Calculations on the S_P defect (next to 2 Ga and 2 In) in ordered In0.375Ga0.625P0.25Sb0.75 (Pmm2, no. 25) (site fraction 1/4) with GAM (remark: doubtful: it includes the strain energy of another functional's geometry) yield a substitution energy of -0.30 eV. Calculations on Se substituting for S (site 3 of 3) in Gd2S3 (Pnma) (1 in 24) with DFT-PBEsol yield a substitution energy of 0.56 eV. With r2SCAN+D3(BJ), we obtain for the Cl_Se defect (3-fold site) in Sb6Se4Te5 (C2/m, no. 12) (site fraction 1/12) a substitution energy of -0.30 eV. Calculations on the H_O defect (site 5 of 5) in monoclinic Y2O3 (C2/m, no. 12) (site fraction 1/18) with DFT-r2SCAN yield a substitution energy of 6.31 eV. With DFT-r2SCAN, we obtain for the Mn_Ru defect in Ba2LaRuO6 (P-1, no. 2) (site fraction 1/4) (remark: not the ground state) a substitution energy of -1.17 eV. With DFT (LDA), we obtain for Br substituting for Te (site 1 of 3) in In4SSe2Te3 (Cm) (1 in 9) (remark: doubtful: it includes the strain energy of another functional's geometry) a substitution energy of -1.60 eV. Calculations on the P_S defect in TiS2 (I41/amd, no. 141) (site fraction 1/32) with AM05 (remark: doubtful: it includes the strain energy of another functional's geometry) yield a substitution energy of 2.20 eV. Calculations on the Ni_Pd defect in Pd3Se8 (R-3, no. 148) (site fraction 1/9) with MACE-MPA-0 (machine-learned potential) yield a substitution energy of 0.25 eV.